Simulation summary

gaseous NbBr2, name: niobium dibromide by binary-encounter-Bethe (BEB) theory on Hartree-Fock orbitals with an ωB97M-V threshold (remark: not checked against measurements; Hartree-Fock's electronic state may differ from DFT's) -> total ionisation cross section σ_ion for 70 eV electrons 12.7 Å², total ionisation cross section σ_ion for 100 eV electrons 11.9 Å², total ionisation cross section σ_ion for 200 eV electrons 9.02 Å², total ionisation cross section σ_ion for 500 eV electrons 5.12 Å², total ionisation cross section σ_ion for 1000 eV electrons 3.06 Å²
4H-SiC(0001), with one OH on each top Si atom, ordered monolayer of the silanetriol C12H28O3Si (O-H* + R-Si(OH)3 → O-Si(OH)2R* + H2O, R = dodecyl), 3.49 molecules per nm², 2 per cell by optB88-vdW on rev-vdW-DF2 geometries (remark: this kind of calculation missed its lab check; on the hexagonally stacked one of this polytype's two terraces; such changes were mostly too negative; the silanes aren't cross-linked) -> coating-induced vacuum level shift without band bending 0.99 eV
the aqueous cleavage of the Si-O bond of Si(OH)F2-OSi(OH)3 (a cluster model of SiO2) by water, 3 further explicit waters, in pure water, associative path by PBE0-D3(BJ)/SMD//B3LYP-D4 (remark: this method missed its lab check) -> relative Gibbs energy of intermediate 3 (adduct, 25 °C, separated reactants = 0) 33.3 kJ mol⁻¹, free energy of the Si–O bond-breaking transition state TS4 relative to the isolated reactants at 25 °C 38.9 kJ mol⁻¹, ΔG of the product complex vs. separated reactants (25 °C) 5.8 kJ mol⁻¹
bare RuAl(110), surface Ru atom (bonded to H, 6 Al and 4 Ru; 0.1 Å above the adsorbate-free surface's top heavy atom) beside intact adsorbed SiH3(NEt2), coverage 1.00 per nm² by r2SCAN+rVV10 (remark: at best metastable, as a reacted form is lower) -> bond distance R(Ru–H) 1.95 angstrom, smallest bond length d(Ru–Al) 2.57 angstrom, largest bonded Ru–Al distance 2.61 angstrom, min. Ru-Ru bond distance 2.99 angstrom, maximum Ru–Ru bond length 3.02 angstrom
elemental silicon, B–Mn complex (B_Si–Mnᵢ), charge 0, spin 2, about Cs symmetry, nucleus: Si with 4 Si at 2.35 to 2.36 Å, 4.8 Å from the atom with the most spin, mean of 2 alike by hybrid DFT (HSE06) (remark: the isotropic part lacks core polarization) -> isotropic ²⁹Si hyperfine parameter A_iso -3.88 MHz, ²⁹Si anisotropic HFCC A_aniso (A∥ = A_iso + 2A_aniso) -0.73 MHz
anatase TiO2 (I41/amd), In on Ti's site by DD-RSH-CAM (remark: this method missed its lab check) -> E(0/−) - E_VBM 1.73 eV, E_CBM - E(0/−) 2.93 eV
Ru(cyclo[CCHCHCHCHCH])(chd) adsorbed on Ru(10-15), chd: 1,3-cyclohexadiene by rev-vdW-DF2 -> q_Bader(ads) -0.64 e, work function change upon adsorption at one adsorbate per 1.69 nm² -0.87 eV, highest harmonic wavenumber of the adsorbate 3058 cm-1
Mg in fcc Rh at the Σ = 11 symmetric tilt boundary, GB plane (113), rotation axis [11̄0], one solute atom per 0.84 nm² by RPBE (remark: only its sign in r2SCAN was checked against measurements) -> solute-induced change in the work of separation per solute atom in the Rice-Wang model, lowest-energy site on either fracture surface (negative = embrittling) -0.47 eV
Cu₄Ge₄Lu₃ (No. 71), r2SCAN structure, axes a < b < c by PBEsol + Boltzmann transport with a constant mean free path (remark: not checked against measurements) -> transverse orbital magnetoresistance Δρ/ρ at Bλ = 100 T nm (averaged over three axes) 1.6 %, transverse orbital magnetoresistance Δρ/ρ at Bλ = 1000 T nm (averaged over three axes) 40 %, longitudinal orbital MR ratio [ρ(B) − ρ(0)]/ρ(0) at Bℓ = 100 T nm, three-axis mean 0.57 %, longitudinal orbital MR ratio [ρ(B) − ρ(0)]/ρ(0) at Bℓ = 1000 T nm, three-axis mean 8.7 %
zincblende GeSi, Cu-on-Si substitution (CuSi), an ordered alloy, charge -2, spin 1/2, about Cs symmetry, nucleus: Si with 4 Ge at 2.41 Å, 5.88 Å from the atom with the most spin, mean of 2 alike by PBEsol on HSE06 geometries -> ∫(ρ↑ − ρ↓) dV over the atom's Voronoi cell 0.035 electrons
gaseous Pt(C2H4)(CO)2⁻, doublet, anion of: dicarbonyl(ethylene)platinum by ωB97X-D3(BJ) -> shortest Pt–C bond length (central atom to ligand) 1.911 angstrom, longest center-to-ligand Pt–C distance 2.124 angstrom, angle between two Pt–C bonds 112 degrees, C-Pt-C2H4 angle 124 degrees
gaseous TiCp(NMe2), name: (cyclopentadienyl)(dimethylamido)titanium by B2GP-PLYP-D3(BJ)//ωB97X-D3(BJ) (remark: the singlet is spin-contaminated, so the true gap is probably about twice this) -> ΔE_elec(singlet − triplet) 0.32 eV
unmodified silver (111), ordered monolayer of the carboxylic acid C5H10O2 (R-COOH → RCOO* + ½ H2, R = butyl), 5.56 molecules per nm², 2 per cell by r2SCAN+rVV10 on rev-vdW-DF2 geometries (remark: this kind of calculation missed its lab check; such changes were mostly too negative) -> ΔΦ -0.21 eV
nickel monoaluminide (No. 221), in shear on (123) along [-1-11], other stresses relaxed by DFT (r2SCAN) (remark: this method missed its lab check) -> τ_ideal (true shear stress, first peak) 8.51 GPa, normalized ideal shear strength τ_max/G 0.156
amorphous Si₃N₄, surface groups: 4.3 NH₂/nm² + 4.3 NH/nm², reaction N-H* + Ta(NtBu)(NMe2)3 → N-Ta(NHtBu)(NMe2)3* (Ta(NtBu)(NMe2)3 = (tert-butylimido)tris(dimethylamido)tantalum), 1.16 nm² cell, gas at 10 Pa by transition-state theory on rev-vdW-DF2//r2SCAN+rVV10 (remark: this method missed its lab check on sticking probabilities; crowded by its periodic images; its edge-sharing tetrahedra may be unusually reactive; one patch of a glass that a learned potential made; the product can fall back, so it assumes a further step that takes 1 s; the slab has a lower form; with estimated vibrations) -> log10 of the net rate per site in s⁻¹ at 150 °C, ignoring competing reactions -3.2, log10 of the net rate per site in s⁻¹ at 250 °C, ignoring competing reactions -5.9, log10 of the net rate per site in s⁻¹ at 350 °C, ignoring competing reactions -7.7, log10 of the net rate per site in s⁻¹ at 450 °C, ignoring competing reactions -9.1
amorphous InGaZnO4 (cooled at 270 K/ps), O atom (bonded to 2 In and 1 Ga; to 3 In and 1 Ga without the defect; 3.72 Å from the defect) at an O vacancy holding two H (charge +2; as one H on metal and a hydroxyl; the missing O was bonded to 1 In, 1 Ga and 2 Zn; nearest metals Ga at 1.8 Å, Zn at 2.1 Å, In at 2.3 Å, Zn at 2.5 Å and Zn at 3.3 Å) by HSE06 on r2SCAN geometries (remark: such values missed their lab check; a learned potential made the glass) -> C_Q (e²qQ/h) of ¹⁷O 4.33 MHz
amorphous In-Zn-O with In:Zn = 1:3, 81 O atoms, defect-free, quenched sample 4 by DFT (r2SCAN) (remark: not checked against measurements; a learned potential made the glass) -> atom-to-atom spread (1σ) of the initial-state O 1s shift 0.27 eV, most negative O 1s core-level binding-energy shift from the average (initial-state approximation) -0.55 eV, ΔBE_max(O 1s) (initial-state approximation, referenced to the site average) 0.70 eV
amorphous Ta2O5 with 4.7 OH per nm², H2 adsorbed on a full inhibitor layer of bis(dimethylamino)dimethylsilane (bound by SiMe2(NMe2)2 + H* → SiC4H12N* + C2H7N; 3.1 per nm²), 1.27 nm² cell by r2SCAN+rVV10 (remark: one patch of a glass that a learned potential made; the slab has a lower form) -> μ_cell(after adsorption) − μ_cell(before adsorption), positive for the positive end outward 0.00 e Å, adsorption-energy ZPE correction 0.02 eV, harmonic ΔS of adsorption at 250 °C and 1 bar -45 J/(mol K)
SiBr adsorbed on Si-terminated C49-TiSi2(021) (axes a < c < b) by rev-vdW-DF2 -> shortest Si(adsorbate)–Si(surface) bond length 2.51 angstrom, shortest Si-Ti distance (adsorbate Si, surface Ti) 2.68 angstrom, internal Si-Br bond length of the adsorbate 2.26 angstrom
moly disilicide (No. 139), Si monovacancy (VSi) by PBEsol + defect scattering theory (remark: not checked against measurements; only the initial slope, as a whole at.% may add far less; may not be converged with the cell's size) -> average residual resistivity per at.% over crystal directions, dilute limit 174 μΩ cm per at.%
unmodified gold (111), ordered monolayer of the alkyne C10H18 (R-C≡CH → RCC* + ½ H2, R = octyl), 5.49 molecules per nm², 2 per cell by optB88-vdW on rev-vdW-DF2 geometries (remark: this kind of calculation missed its lab check; such changes were mostly too negative; noisy by about 0.05 eV; without the herringbone reconstruction) -> ΔΦ -2.22 eV
gas-phase reaction InCl3(AsH3) → InCl3 + AsH3 by a collision-limit estimate on CCSD(T)//PBE0-D3(BJ) (remark: not checked against measurements) -> maximum possible log10 k∞ at 200 °C, k∞ in s⁻¹ 10.8, maximum possible log10 k∞ at 300 °C, k∞ in s⁻¹ 11.9, maximum possible log10 k∞ at 400 °C, k∞ in s⁻¹ 12.6
the gas-phase ion-pair formation e⁻ + BH3(OH2) → BH2(OH2)⁺ + H⁻ + e⁻ by ωB97M-V//ωB97X-D3(BJ) (remark: not checked against measurements) -> 0 K thermochemical limit for the reaction 9.18 eV
amorphous Ga2O3, O atom (neighbours Ga at 1.89 Å (which has 5 O), Ga at 1.90 Å (4 O), Ga at 1.93 Å (4 O); 3.84 Å from the defect) at an O vacancy (charge +2; the missing O was bonded to 3 Ga; nearest metals Ga at 1.7 Å, Ga at 2.0 Å, Ga at 2.0 Å, Ga at 3.0 Å and Ga at 3.5 Å), 1 eV broadening, energy scale calibrated to ZnO's measured peak by LAK with a full core hole on r2SCAN geometries (remark: such values missed their lab check; a learned potential made the glass; includes a lasting rearrangement of the glass) -> O K-edge absorption onset at a cross section of 0.25 Mb 532.96 eV, center of gravity of the O K-edge absorption from 528 to 548 eV 538.60 eV, 1st peak energy in O K-XANES (of 3 peaks) 534.8 eV, photon energy of O K-edge absorption peak 2 of 3 539.2 eV, O K-edge absorption peak energy (3rd of 3 peaks) 543.5 eV